Simulation summary

Formula  Symmetry  System  Method  Remark  Magnetic moment per atom [μB per atom]
Sr3MnNi2O9  P-3m1, No. 164  -  HSE06  -  0.20
MnCo2Al  -  slab cut parallel to the (110) plane, about 10 Å thick  PBEsol  -  1.05
SrFe2P2  I4/mmm  (101) surface, 7.1 Å film  r2SCAN  doubtful  0.27
CoCu  R-3m  (11-20) surface, 7.4 Å film  HSE06  -  1.00
MnFe2CoNi2  P4/mmm, No. 123  (110)-oriented surface, 3.4 Å film  PBEsol  -  2.06
CoAl  P3m1, No. 156  (11-20)-oriented surface, 5.3 Å film  HSE06  -  0.90
CuNiO2  C2/m  (100) surface, 4.8 Å film  PBEsol  -  0.27
MnSbS2Cl  Pnma, No. 62  -  PBEsol  not the ground state  1.00
La2MnRh4B4  C2/m, No. 12  -  r2SCAN  -  0.18
LaSn  -  slab cut parallel to the (001) plane, about 13 Å thick, with Eu for the outermost La  HSEsol  -  1.28
FeF2  C2/m  (100) surface, 7.7 Å film  HSE06  not the ground state  1.33
ZrVSb  -  slab cut parallel to the (100) plane, about 8 Å thick (on the ordered crystal's own axes), with As for the outermost Sb  PBEsol  -  0.02